- gaseous SiH(OMe)3, name: trimethoxysilane: ωB97X-D3(BJ) maximum O-Si-O angle 113 deg